Fm-3m Pt(111) on R-3 NaBiO3(0001) by r2SCAN+rVV10 with HSE06 band edges (remark: this method failed a lab check: a barrier's change between two metals on one substrate) -> n-SBH -0.360 eV, p-SBH 2.99 eV
orthorhombic Ca$_{2}$SiO$_{4}$(100)/orthorhombic GeAsSe(001) by r2SCAN+rVV10 with HSE06 band edges -> valence band offset E$_{v}$(Ca$_{2}$SiO$_{4}$) − E$_{v}$(GeAsSe) -0.134 eV, conduction band offset E$_{c}$(Ca$_{2}$SiO$_{4}$) − E$_{c}$(GeAsSe) 3.52 eV
B6 Ga1 Ta2 Zr2 (P-6m2, No. 187) by r2SCAN meta-GGA -> E$_{form}$ -0.86 eV per atom
C3 Sc1 Ti2 (I4/mmm, No. 139), partner: MgO(001) by r2SCAN+rVV10 -> r2SCAN+rVV10 work of adhesion to MgO(001) 2.26 J/m^2
TiO$_{2}$(112) (I4$_{1}$/amd)/cubic Si(100) by r2SCAN+rVV10 with HSE06 band edges -> valence band offset E$_{v}$(TiO$_{2}$) − E$_{v}$(Si) -3.38 eV, conduction band offset E$_{c}$(TiO$_{2}$) − E$_{c}$(Si) -0.901 eV; vs experimental value: the interface of Si with TiO2 (amorphous): conduction band offset = 0.1 eV (TiO2's edge is the higher, film); the interface of Si with TiO2 (anatase): valence band offset = 1 eV (Si's edge is the higher, film, amorphous interfacial layer present, temperature-dependent leakage current)
MoSe2 on MoTe2 by HSE06 with r2SCAN's spin-orbit shift -> computed bandgap of MoTe$_{2}$ 1.37 eV, computed bandgap of MoSe$_{2}$ 1.79 eV
ordered Hf$_{1.5}$Zr$_{1.5}$Os (P4/mmm, No. 123) by r2SCAN meta-GGA -> D$_{calc}$ 12.35 g cm⁻³, decomposition energy ΔE$_{d}$ (compound minus competing phases) 44 meV per atom, cohesion energy 6.90 eV per atom, density of states at the Fermi level 0.68 per eV per atom
AgNbO3/CaSnO3 on KTaO3(001) by a dielectric-dependent hybrid+SOC -> valence band offset E$_{v}$(AgNbO$_{3}$) − E$_{v}$(CaSnO$_{3}$) 1.50 eV, computed bandgap of AgNbO$_{3}$ 2.24 eV, computed bandgap of CaSnO$_{3}$ 4.83 eV